interstitial carbon near the 4H-SiC(1-100)/SiO2 interface, 3.9 Å into the 4H-SiC from interface 1, bonded to 1 C + 2 Si at charge +2, bonded to 1 C + 3 Si at charge -2 by HSE06 (remark: one site in one model; this method missed its lab check) -> vertical (+2 → +1) level relative to the valence band maximum of 4H-SiC 1.42 eV, E_relax after vertical transition (+2 → +1) 0.60 eV, vertical (+1 → +2) level relative to the valence band maximum of 4H-SiC 0.24 eV, E_relax after vertical transition (+1 → +2) 0.58 eV, ΔQ (+2/+1) 1.4 amu^½ Å